Calculated properties

PbUCl6 (lead uranium chloride) (P-31c) by r2SCAN+U => formation energy -1.8 eV per atom
Na6VF8 (sodium vanadium fluoride) (Fm-3m) by r2SCAN+U => formation energy -3.0 eV per atom
Y2Cu4GaGe3 (yttrium copper gallium germanide) (P-4m2) by r2SCAN meta-GGA => formation energy -0.5 eV per atom
SmOsSi3 (samarium osmium silicide) (I4mm) by r2SCAN meta-GGA => formation energy -0.7 eV per atom
Cs3La2ScSe6 (cesium lanthanum scandium selenide) (C2/m) by r2SCAN+rVV10 => formation energy -2.0 eV per atom
Ca3Hf2NbN6 (calcium hafnium niobium nitride) (C2/m) by r2SCAN meta-GGA => formation energy -1.7 eV per atom
ScHf2ZrAs4 (P2/m) by r2SCAN meta-GGA => formation energy -1.3 eV per atom
CsTiSe2 (cesium titanium selenide) (C2/c) by r2SCAN+rVV10 => formation energy -1.5 eV per atom